We ran TASK on r2SCAN geometries on P-substituted ZnTe (F-43m, Te-site dopant fraction 6.25%, dopant concentration 1.1×10²¹ cm⁻³) (periodically arranged neutral impurities, cell dimensions from r2SCAN+rVV10 for the undoped crystal, no spin-orbit interaction) (remark: the same calculation in HSE06 missed its lab check) and found that its BM shift (undoped host, RBA, same hole density p) is 0.452 eV, its plasma effective mass of holes (undoped host, rigid bands, same carrier density) is 0.537 mₑ and its unscreened plasmon energy of the undoped host at matched hole density in the rigid-band approximation (RBA) is 1.69 eV.

We ran DFT-r2SCAN on MgZnO2 (Pmc2₁) with 3.12% In on the Zn site, 6.6×10²⁰ In atoms/cm³ (ordered alloy, neutral dopants in a periodic supercell, undoped r2SCAN lattice parameters, without SOC) (remark: the same calculation in HSE06 missed its lab check) and found that its Moss–Burstein shift from rigid-band filling of the pure host to the same electron concentration is 0.760 eV, its rigid-band electron optical effective mass of the undoped host at equal carrier density is 0.439 mₑ and its unscreened intraband plasma energy ħω_p of the dopant-free host with the Fermi level rigidly shifted to the same electron density is 1.44 eV.

We ran TASK on r2SCAN geometries on wurtzite CdS (P63mc) with I on 1.39% of the S sites (2.8×10²⁰ cm⁻³) (periodic array of neutral dopants, at the undoped r2SCAN+rVV10 lattice, no spin-orbit coupling) (remark: the same calculation in HSE06 missed its lab check) and found that its Moss–Burstein shift from rigid-band filling of the pure host to the same electron concentration is 0.664 eV, its rigid-band electron optical effective mass of the undoped host at equal carrier density is 0.332 mₑ and its unscreened intraband plasma energy ħω_p of the dopant-free host with the Fermi level rigidly shifted to the same electron density is 1.07 eV.

We ran DFT-r2SCAN on the F-43m InSb host with sulfur incorporated at 3.12% of the antimony lattice positions (4.5×10²⁰ cm⁻³) (periodically arranged neutral impurities, cell dimensions from r2SCAN+rVV10 for the undoped crystal, no spin-orbit interaction) (remark: the same calculation in HSE06 missed its lab check) and found that its Moss–Burstein shift from rigid-band filling of the pure host to the same electron concentration is 1.016 eV, its rigid-band electron optical effective mass of the undoped host at equal carrier density is 0.181 mₑ and its unscreened intraband plasma energy ħω_p of the dopant-free host with the Fermi level rigidly shifted to the same electron density is 1.86 eV.

When Mo-site-doped 2H-MoTe2 (P63/mmc) with an atomic ratio Ta/(Mo + Ta) of 2% (2.6×10²⁰ cm⁻³) (bulk layered host at its undoped r2SCAN+rVV10 lattice constants, regularly spaced neutral dopants, without spin-orbit effects) is calculated with TASK on r2SCAN+rVV10 geometries (remark: the same calculation in HSE06 missed its lab check; the sampled k-points may miss some valleys), the optical band gap widening is 0.018 eV, the m*_opt (holes) is 1.18 mₑ and the unscreened plasma frequency is 0.550 eV.

We ran LAK on r2SCAN geometries on Ge (Fd-3m) with V on 1.56% of the Ge sites (6.8×10²⁰ cm⁻³) (periodic array of neutral dopants, at the undoped r2SCAN lattice, no spin-orbit coupling, conduction band edge taken at L) (remark: the same calculation in HSE06 missed its lab check) and found that its BM shift (undoped host, RBA, same hole density p) is 0.589 eV, its plasma effective mass of holes (undoped host, rigid bands, same carrier density) is 0.296 mₑ and its unscreened plasmon energy of the undoped host at matched hole density in the rigid-band approximation (RBA) is 1.78 eV.

We ran DFT-r2SCAN on GaAlAs2 (P-4m2) with Si on 3.12% of the Al sites (3.4×10²⁰ cm⁻³) (ordered alloy, periodic array of neutral dopants, at the undoped r2SCAN lattice, no spin-orbit coupling) (remark: the same calculation in HSE06 missed its lab check) and found that its Moss–Burstein shift from rigid-band filling of the pure host to the same electron concentration is 0.312 eV, its rigid-band electron optical effective mass of the undoped host at equal carrier density is 0.277 mₑ and its unscreened intraband plasma energy ħω_p of the dopant-free host with the Fermi level rigidly shifted to the same electron density is 1.31 eV.

When MgZnO2 (Pmc21) with H replacing 3.12% of the O atoms, i.e. 1.3×10²¹ H atoms per cm³ (ordered alloy, periodic array of neutral dopants, site beside 2 Mg and 2 Zn, at the undoped r2SCAN lattice, site symmetry m, no spin-orbit coupling) is calculated with DFT-r2SCAN (remark: the same calculation in HSE06 missed its lab check; another form is close in energy, and other methods may prefer it), the Moss–Burstein shift from rigid-band filling of the pure host to the same electron concentration is 1.109 eV, the rigid-band electron optical effective mass of the undoped host at equal carrier density is 0.506 mₑ and the unscreened intraband plasma energy ħω_p of the dopant-free host with the Fermi level rigidly shifted to the same electron density is 1.90 eV.

When In2O3 (Ia-3) with I on 4.17% of the O sites (1.9×10²¹ cm⁻³) (periodic array of neutral dopants, at the undoped r2SCAN lattice, no spin-orbit coupling) is calculated with HSE06 on r2SCAN geometries (remark: this method missed its lab check), the Moss–Burstein shift from rigid-band filling of the pure host to the same electron concentration is 1.735 eV, the rigid-band electron optical effective mass of the undoped host at equal carrier density is 0.440 mₑ and the unscreened intraband plasma energy ħω_p of the dopant-free host with the Fermi level rigidly shifted to the same electron density is 2.45 eV.

When InN (hexagonal, P63mc) with 6.25% Se occupancy on the N site (2.0×10²¹ cm⁻³) (regularly spaced neutral dopants, constrained to the pristine r2SCAN cell, no SO coupling) is calculated with DFT-r2SCAN (remark: the same calculation in HSE06 missed its lab check), the absorption-edge blueshift for the pristine host with as many added electrons and a uniform compensating background is 2.300 eV, the optical effective mass for the same electron doping modelled by a uniform neutralising background instead of dopants is 0.577 mₑ and the unscreened plasma energy ħω_p of the undoped host at the same electron density in jellium is 2.19 eV.

When InN:S (P6₃mc) with [S] = 8.9×10²⁰ cm⁻³ (2.78% of N sites) (regularly spaced neutral dopants, constrained to the pristine r2SCAN cell, no SO coupling) is calculated with DFT-r2SCAN (remark: the same calculation in HSE06 missed its lab check), the Moss–Burstein shift from rigid-band filling of the pure host to the same electron concentration is 1.741 eV, the rigid-band electron optical effective mass of the undoped host at equal carrier density is 0.426 mₑ and the unscreened intraband plasma energy ħω_p of the dopant-free host with the Fermi level rigidly shifted to the same electron density is 1.70 eV.

We ran LAK on r2SCAN geometries on rutile GeO2 (P42/mnm) with H on 1.04% of the O sites (7.5×10²⁰ cm⁻³) (periodic array of neutral dopants, at the undoped r2SCAN lattice, no spin-orbit coupling) (remark: the same calculation in HSE06 missed its lab check) and found that its Moss–Burstein shift from rigid-band filling of the pure host to the same electron concentration is 1.024 eV, its rigid-band electron optical effective mass of the undoped host at equal carrier density is 0.415 mₑ and its unscreened intraband plasma energy ħω_p of the dopant-free host with the Fermi level rigidly shifted to the same electron density is 1.57 eV.

We ran TASK on r2SCAN geometries on Zn2SnO4 (P4122) with a 6.25% Ta fraction on the Sn sublattice (7.7×10²⁰ cm⁻³) (regularly spaced neutral dopants, constrained to the pristine r2SCAN cell, no SO coupling) (remark: the same calculation in HSE06 missed its lab check) and found that its Moss–Burstein shift from rigid-band filling of the pure host to the same electron concentration is 0.881 eV, its rigid-band electron optical effective mass of the undoped host at equal carrier density is 0.416 mₑ and its unscreened intraband plasma energy ħω_p of the dopant-free host with the Fermi level rigidly shifted to the same electron density is 1.60 eV.

When the F-43m GaSb host with silicon incorporated at 1.56% of the antimony lattice positions (2.7×10²⁰ cm⁻³) (periodically arranged neutral impurities, cell dimensions from r2SCAN+rVV10 for the undoped crystal, no spin-orbit interaction) is calculated with DFT-r2SCAN (remark: the same calculation in HSE06 missed its lab check), the optical band gap widening is 0.303 eV, the m*_opt (holes) is 0.306 mₑ and the unscreened plasma frequency is 1.11 eV.

When MgZnO2 (Pmc2₁) with 3.12% Al on the Mg site, 6.6×10²⁰ Al atoms/cm³ (ordered alloy, neutral dopants in a periodic supercell, undoped r2SCAN lattice parameters, without SOC) is calculated with TASK on r2SCAN geometries (remark: the same calculation in HSE06 missed its lab check), the Moss–Burstein shift from rigid-band filling of the pure host to the same electron concentration is 0.695 eV, the rigid-band electron optical effective mass of the undoped host at equal carrier density is 0.459 mₑ and the unscreened intraband plasma energy ħω_p of the dopant-free host with the Fermi level rigidly shifted to the same electron density is 1.41 eV.

When Zn2SnO4 (P4122) with a 1.56% H fraction on the O sublattice (7.7×10²⁰ cm⁻³) (neutral dopants in a periodic supercell, site with 3 Zn and 1 Sn neighbours, lattice fixed at the undoped host's r2SCAN values, site symmetry 1, without spin-orbit coupling) is calculated with DFT-r2SCAN (remark: the same calculation in HSE06 missed its lab check), the Moss–Burstein shift from rigid-band filling of the pure host to the same electron concentration is 0.963 eV, the rigid-band electron optical effective mass of the undoped host at equal carrier density is 0.399 mₑ and the unscreened intraband plasma energy ħω_p of the dopant-free host with the Fermi level rigidly shifted to the same electron density is 1.63 eV.

We ran DFT-r2SCAN on Re-doped In2O3 (Ia-3, 9.5×10²⁰ cm⁻³, 3.12% of In sites substituted) (neutral dopants periodically arranged on sites of symmetry -3 with 6-fold oxygen coordination, undoped lattice constants from r2SCAN, SOC omitted) (remark: the same calculation in HSE06 missed its lab check) and found that its Moss–Burstein shift from rigid-band filling of the pure host to the same electron concentration is 1.221 eV, its rigid-band electron optical effective mass of the undoped host at equal carrier density is 0.389 mₑ and its unscreened intraband plasma energy ħω_p of the dopant-free host with the Fermi level rigidly shifted to the same electron density is 1.84 eV.